Within DFT (PBE), SiGeO4 [C222_1] is found to have an energy of mixing from SiO2 and GeO2 in the P41212 structure of 15.12 meV/atom.